We ran r2SCAN+rVV10 on the silver ruthenium fluoride AgRuF6 in R-3, rhombohedral and found that its magnetization M is 0.00 μ_B/atom. When the lithium nickel oxide Li3Ni2O5 in C2, monoclinic is calculated with r2SCAN+U (remark: the magnetic order is undecided), the magnetization M is 0.10 μ_B/atom. We ran DFT-r2SCAN on MgIr3Sn6 in I4/mmm and found that its magnetization M is 0.00 μ_B/atom. We ran r2SCAN+rVV10 on the calcium osmium carbide Ca2OsC in Immm, orthorhombic and found that its magnetization M is 0.00 μ_B/atom.